Calculated properties

compound & system & theory & total lanthanum spin population [electrons] & total oxygen spin population [electrons] & total silicon spin population [electrons] \\
\hline
A-lanthanum sesquioxide & Si-on-La substitution next to the O vacancy, defect charge +2, S = 1/2, O position (6 × La, d_avg = 2.73 Å), ~Cs point symmetry & hybrid DFT (HSE06) & 0.71 & 0.29 & 0.00 \\